Calculated properties

the aqueous cleavage of the Si-H bond of Si(SiH3)2F-H (a cluster model of silicon) by water, 3 further explicit waters, in pure water, associative path | ωB97M-V/SMD//B3LYP-D4 (remark: this method missed its lab check) | Gibbs free energy barrier at 25 °C (largest rise from the reactants or any preceding minimum) 75.8 kJ mol⁻¹ | log10 k (Eyring, per bond, k in s⁻¹, 25 °C, pure water) -0.5
CoSi2 (Fm-3m), Ru on Si's site | PBEsol on r2SCAN geometries (remark: not checked against measurements) | solution energy of Ru relative to bulk Ru and bulk Si 1.01 eV
bare Cu(111) slab, reaction RuCp2 → C10H9Ru* + H* (by C-H scission; RuCp2 = bis(cyclopentadienyl)ruthenium) at a full inhibitor layer of 3-hexyne (bound by hexyne → C6H9* + ½ H2; 2.7 per nm²), less one molecule per cell,, 1.48 nm² of surface per supercell | rev-vdW-DF2//r2SCAN+rVV10 (remark: not checked against measurements; an unconfirmed saddle; the inhibitors move aside, over an unknown barrier) | apparent activation energy relative to the separated reactants 0.70 eV | activation energy E_a referenced to the adsorbed state 1.44 eV | ΔE‡ shift of the TS level by the inhibitor (inhibited − uninhibited, best site on each) 0.24 eV
bare TiN(100), surface Ti atom (bonded to 5 N, and to Cl of the adsorbate; 0.1 Å below the adsorbate-free surface's top heavy atom; one of 4 alike) beside intact adsorbed SiCl4, coverage 0.86 per nm² | r2SCAN+rVV10 (remark: at best metastable, as a reacted form is lower) | length of the shortest titanium–nitrogen bond 2.01 Å | longest Ti–N bond length 2.27 Å | substrate–adsorbate bond distance d(Ti–Cl) 2.60 Å
non-crystalline In–Ga–Zn oxide with [In]:[Ga]:[Zn] = 10:1:1, O atom (bonded to 2 In and 1 Zn; 3.31 Å from the defect) at an O vacancy holding two H (charge +2; as one H on metal and a hydroxyl; the missing O was bonded to 3 In and 1 Zn; nearest metals In at 1.9 Å, In at 2.3 Å, Zn at 2.6 Å, In at 2.8 Å and In at 3.4 Å) | r²SCAN (remark: such values missed their lab check; a learned potential made the glass) | ¹⁷O C_Q 4.33 MHz | asymmetry η_Q of the quadrupole coupling tensor 0.56
SiHI2⁻ + F dissociation channel of electron attachment to an isolated SiHFI2 molecule | ωB97M-V//ωB97X-D3(BJ) (remark: not checked against measurements) | minimum energy thermochemically required for the reaction at 0 K 3.46 eV
La- and F-doped o-ZrO2 (Pca2₁), La on 12.5% of cation sites and F on 6.25% of anion sites, at zero stress, single quasirandom Zr28La4O60F4 supercell without domain walls, tensor axes: 1 long axis, 3 along P (P = 0 in fluorite) | r²SCAN (remark: not checked against measurements) | elastic stiffness constant C11 282 GPa | elastic stiffness constant C22 333 GPa | elastic stiffness constant C33 346 GPa | elastic stiffness constant C23 128 GPa | elastic stiffness constant C13 97 GPa | elastic stiffness constant C12 113 GPa
NiI2 on Ni(111) | RPBE//rev-vdW-DF2 (remark: the same calculation in rev-vdW-DF2 missed its lab check) | binding energy to the surface (negative if bound) -2.50 eV | formation energy referenced to solid Ni and gas-phase HI and H2 -2.11 eV
perovskite CaTiO3 with 6 Ca replaced by La and 6 Ti by Al in a supercell of 8 formula units, one SQS supercell, lattice and ions fully relaxed | HSE06 on r2SCAN+rVV10 geometries (remark: not checked against measurements) | energy of formation from the perovskites, 0.25 CaTiO3 + 0.75 LaAlO3 52.6 meV per formula unit
fluorinated hexagonal La2O3(0001), with 15.0 F per nm², surface O atom (bonded to 4 La; 2.3 Å below the surface's top heavy atom) | r2SCAN on r2SCAN+rVV10 geometries (remark: one of several forms of this termination; the surface is metastable, as it has a lower form) | Bader effective charge of oxygen in the ground state -1.34 e
the reaction MoH2Cp2(g) + 10 HCOOH(g) → Mo(s) + 20 CO(g) + 16 H2(g) | CCSD(T) with measured sublimation enthalpies | reaction enthalpy at 298 K 12.96 eV
InGaZnO4 with an amorphous structure, Ga atom (bonded to 4 O; 3.33 Å from the defect) at interstitial H (charge -1; as H on metal; nearest metals Ga at 1.6 Å, Ga at 2.1 Å, Zn at 3.3 Å, In at 3.3 Å and Ga at 3.3 Å) | r²SCAN (remark: such values missed their lab check; a learned potential made the glass; usually not the lowest form at this charge) | NQCC C_Q for Ga-71 11.0 MHz | asymmetry η_Q of the quadrupole coupling tensor 0.30
acid–base equilibrium [Ru(C3H4N2)(H2O)5]²⁺ ⇌ H⁺ + [Ru(C3H4N2)(OH)(H2O)4]⁺ in aqueous medium, ligand, in any protonation state: imidazole | ωB97M-V/C-PCM//B3LYP-D4 with no outer waters and a literature proton hydration energy (remark: the same calculation in ωB97M-V/SMD missed its lab check) | acid dissociation constant (pKa) at 25 °C 8.6
nickel monosilicide (NiSi) (Pnma, No. 62), fluorine interstitial (F_i), another low-energy site, F with 1 Si and 3 Ni neighbors, 1.02 Å from the nearest ideal Si lattice position | PBEsol on rescaled r2SCAN geometries (remark: not checked against measurements) | relative energy (above r2SCAN's most stable site, which has F next to 1 Si and 2 Ni, host Si displaced off the lattice sites; without zero-point energy) 0.15 eV
gas-phase dissociation GeH2Ph⁻ → GeHPh + H⁻ | ωB97M-V//ωB97X-D3(BJ) (remark: not checked against measurements) | energy of dissociation at 0 K 3.21 eV
formation of C5H5* and SiCl2* from cyclo[CH(SiCl2)CHCHCHCH]* on silicon-terminated TiSi(210) (axis convention b < c < a) | optB88-vdW//rev-vdW-DF2 (remark: not checked against measurements) | reaction energy for separately adsorbed reactants and products -0.26 eV